DFT results

Cd₅Hg₃Se₄Te₄ (Pm), Cl_Te (site 1 of 4), 1 of 8 replaced by r²SCAN+rVV10 => calculated highest occupied to lowest unoccupied eigenvalue gap 0.000 eV
monoclinic Ba₂CoSi₂O₇, neutral Vac_Ba, 24-site supercell by rev-vdW-DF2 => calculated highest occupied to lowest unoccupied eigenvalue gap 0.016 eV
GdNiBi (F4̄3m), neutral Niᵢ, 24-site supercell by HSE06 => calculated highest occupied to lowest unoccupied eigenvalue gap 0.000 eV
Li₇AuN₂ (Cmmm), Si_N, 1 of 12 replaced by HSE06 => calculated highest occupied to lowest unoccupied eigenvalue gap 0.000 eV
BiI (P-1), neutral I vacancy (site 3 of 4), 32-atom cell by rVV10 => calculated highest occupied to lowest unoccupied eigenvalue gap 0.000 eV
In₆PAs₄Sb (P3m1), neutral Vac_In (site 5 of 6), 36-site supercell by HSE06 => calculated highest occupied to lowest unoccupied eigenvalue gap 0.000 eV
CsLaPbF₆ (P3), neutral Laᵢ, 27-site supercell by DSH (remark: doubtful) => calculated highest occupied to lowest unoccupied eigenvalue gap 0.000 eV, total spin moment ms of the cell 0.000 μ_B, maximum site-projected spin moment 0.000 μ_B
InSiTe₃ (P3̄1m), Bi_Si, 16.7% Bi-doped by r²SCAN+D3(BJ) => calculated highest occupied to lowest unoccupied eigenvalue gap 0.000 eV
RuAl₂ (Fddd), Sr_Ru, 1 of 8 replaced by r²SCAN+D3(BJ)-ATM => calculated highest occupied to lowest unoccupied eigenvalue gap 0.000 eV
HgP₂ (P3̄m1) by HSE06+D3(BJ) => calculated highest occupied to lowest unoccupied eigenvalue gap 0.130 eV
Cs₃Au₂I (P4/mmm), Zn_Au, 25% Zn-doped by DD-RSH-CAM => calculated highest occupied to lowest unoccupied eigenvalue gap 0.000 eV
Ba₄Al₅ (P6₃/mmc), La_Ba (10-fold site), 1 of 16 replaced by r²SCAN => calculated highest occupied to lowest unoccupied eigenvalue gap 0.000 eV
In₂AlPSb₂ (I4̄m2), Pb_Al, 1 of 5 replaced by r²SCAN+rVV10 => calculated highest occupied to lowest unoccupied eigenvalue gap 0.000 eV
Sc3BPb (R-3m), Mg substituting for Pb, 1 in 7 by GGA-PBEsol => calculated highest occupied to lowest unoccupied eigenvalue gap 0.000 eV
ordered NbAs₀.₂₅P₀.₇₅ (Pm), Ge_As (site 2 of 2), 1 of 4 replaced by r²SCAN => calculated highest occupied to lowest unoccupied eigenvalue gap 0.000 eV
Rb₂K₄SbBi (P6̄m2), Ba_Rb (next to 3 Bi and 6 K), 1 of 6 replaced by LDA (remark: doubtful: the moment doesn't fit the electron count, so bands are partly filled on this k-mesh) => calculated highest occupied to lowest unoccupied eigenvalue gap 0.000 eV